First-principles data

## alpha-quartz SiO2, Ir_Si, charge +2, spin 1/2, about C2 symmetry, nucleus: Ir with 4 O at 1.77 to 1.80 Å, part of the defect and with the most spin
r2SCAN on HSE06 geometries results
remark: transition-metal guests' couplings missed their lab check; the orbital term is left out, and may be large; the isotropic part lacks core polarization; in a test radical the isotropic part was over 25% off the all-electron value
axial ¹⁹³Ir hyperfine coupling b (A∥ = a + 2b): -14.8 MHz

## InGaZnO4 (P2/m), Ir_Ga, Ga and Zn ordered in rows, charge +1, spin 1/2, about Cs symmetry, nucleus: Ir with 5 O at 1.89 to 2.06 Å, part of the defect and with the most spin
r2SCAN on HSE06 geometries results
remark: transition-metal guests' couplings missed their lab check; the orbital term is left out, and may be large; the isotropic part lacks core polarization; in a test radical the isotropic part was over 25% off the all-electron value
axial ¹⁹³Ir hyperfine coupling b (A∥ = a + 2b): -20.9 MHz

## diamond cubic Si, Ir_Si, charge 0, spin 1/2, about C3v symmetry, nucleus: Ir with 4 Si at 2.31 to 2.34 Å, part of the defect and with the most spin
DD-PBE0 on HSE06 geometries results
remark: transition-metal guests' couplings missed their lab check; the orbital term is left out, and may be large; the isotropic part lacks core polarization
axial ¹⁹³Ir hyperfine coupling b (A∥ = a + 2b): 23.5 MHz